Computed values

Calculations on SiCl₂ on low-cristobalite SiO₂(101) with OSiMe3 and OH densities of 2.4 and 2.4 per nm², respectively (coverage 0.61 per nm², reacted: SiCH3Cl2 (with CH3 from the surface, on Si)) with rev-vdW-DF2//r2SCAN+rVV10 (remark: not checked against measurements; one of several forms of this termination; other products may be lower) yield a reactive chemisorption energy, gas-phase reference (negative = exothermic) of -1.67 eV. Calculations on Si(100)-(2×1) with one Br on each dimer atom, with adsorbed AlMe3 (coverage 0.85 per nm², reacted: split into AlC2H6Br (with Br from the surface, unbound) and CH3 (on Si), 1 Al-C bond opened) with r2SCAN+rVV10 (remark: not checked against measurements; counts from the monomer, though the vapour can be largely dimers; other products may be lower) yield a reactive chemisorption energy, gas-phase reference (negative = exothermic) of -1.48 eV. With HSE06-D3//r2SCAN+rVV10, we obtain for Zr(NMe2)4 adsorbed on hydroxylated monoclinic HfO2(-111), with 2.3 terminal OH, 2.3 bridging OH and 2.3 H2O per nm² (coverage 0.76 per nm², reacted: ZrC8H26N4 (with H2 from the surface, on O)) (remark: not checked against measurements; other products may be lower) a reactive chemisorption energy, gas-phase reference (negative = exothermic) of -2.23 eV.